First-principles data

- GaTaO4 in Pbcn: r2SCAN shifted to the HSE06 gap photon energy at which the direct absorption coefficient reaches 1 μm⁻¹ 5.11 eV, computed absorption onset relative to the band gap 0.45 eV, photon energy at which the direct absorption coefficient reaches 10 μm⁻¹ 5.36 eV, coefficient of direct absorption for 589 nm light 0.00 per μm, maximum theoretical PV efficiency for a 0.5-micrometer-thick absorber (direct absorption only) 0.0 %
- La2AlSn in P21/m: DFT (r2SCAN) μ0M 0.095 T, DOS spin polarization at EF 46 %
- orthorhombic Pb2HgNpO8 in Cmmm, No. 65: DFT (r2SCAN) Pb 6s electron count per atom (filled states) 1.0, normalized first moment of the occupied Pb 6s projected density of states about the VBM -7.34 eV, Pb 6p electron count per atom (filled states) 0.8, normalized first moment of the occupied Pb 6p projected density of states about the VBM -3.73 eV, Hg 5d electron count per atom (filled states) 9.9, normalized first moment of the occupied Hg 5d projected density of states about the VBM -4.99 eV
- orthorhombic ScTi2Sb in Cmcm, No. 63: DFT (r2SCAN) Sc 3d electron count per atom (filled states) 2.0, band center ε_3d − EF of occupied Sc states -1.73 eV, Ti 3d electron count per atom (filled states) 2.9, band center ε_3d − EF of occupied Ti states -1.26 eV, Sb 5s electron count per atom (filled states) 1.5, band center ε_5s − EF of occupied Sb states -10.19 eV
- Na2UTe3 in C2/m: r2SCAN+rVV10 E_form -1.13 eV per atom
- trigonal calcium magnesium nitride in P-3m1, No. 164: r2SCAN shifted to the HSE06 gap n(E ⊥ c) at 589 nm 2.27, refractive index along the c axis at 589 nm 2.37
- orthorhombic Ca3Zn4 in Immm, No. 71: DFT (r2SCAN) second-order elastic constant C44 16.5 GPa, second-order elastic constant C55 21.0 GPa, second-order elastic constant C66 28.1 GPa
- BaMg3Sn2 in C2/m: DFT (r2SCAN) unscreened Drude plasma energy 1.97 eV, lowest bare plasma energy over all polarisations 1.61 eV, lowest bulk plasmon energy 10.99 eV, αs (opaque sample) 48 %, luminous transmittance of a 10 nm thick film 19 %, bandwidth of hyperbolic dispersion 0.00 eV